Computed values

Within r²SCAN+rVV10, a free-standing (101) slab of tetragonal (P42/nmc) ZrO2 with 5 cation layers (hkl in the 3.6 × 3.6 × 5.2 Å cell setting, NH-for-O substitution at 2 per 45 Å² on each face) (remark: not checked against measurements) is found to have a surface stress along the 7.19 Å cell edge (tensile positive) of 5.25 N/m, a surface stress ⊥ 7.19 Å cell edge (+ tensile, − compressive) of 4.58 N/m and an unsigned shear surface stress along the cell's 7.19 Å side of 0.01 N/m.